When Sc2Ga3Al3N8 (Pm) is calculated with GGA-PBE, the electron band mass is 0.27 mₑ. We ran revTPSS on rhombohedral Ru₄Ge₃C (R3) (+1.5% [0001] uniaxial strain) and found that its V/N is 13.4 Å3/atom. We ran GGA-PBEsol on rhombohedral Mg₆As₃Bi (R3̄m) ((0001)-plane biaxial strain: +1.5%) and found that its N(E) within ~0.2 eV of E_F is 0.218 states/eV per atom, its strain energy E_s is 2.619 meV/atom and its average in-plane normal stress (+ tensile, − compressive) is 0.912 GPa. We ran B3PW91 on CuAu-ordered AgInSe₂ and found that its computed minimum vertical band gap is 0.729 eV. Measurements on AgInSe2 (chalcopyrite, I-42d) find a band gap of 1.24 eV. We ran GFN1-xTB (tight binding) on tungstenite (WS₂) (P6₃/mmc) (remark: doubtful: it relaxed to a cell whose proportions differ from the given one's by over 8%) and found that its shear modulus (VRH average) is 36.84 GPa, its Hill-averaged Young's modulus is 92.55 GPa, its C11 is 204.7 GPa, its C12 is 39.96 GPa and its C13 is 15.16 GPa. Experimentally, WS2 (P63/mmc) has a Young's modulus of 302.4 GPa (monolayer). When TiBiMn2O6 (R3) is calculated with GGA-PBE (remark: doubtful: it includes the strain energy of another functional's geometry), the enthalpy of formation is -1.87 eV atom⁻¹. When monoclinic SnSiO₄ (P2₁) is calculated with GGA-PBE, the average of the 4 shortest interatomic distances from the Sn site is 1.953 Å. When rock-salt CaTe (Fm-3m) is calculated with HSEsol, the computed minimum vertical band gap is 3.433 eV.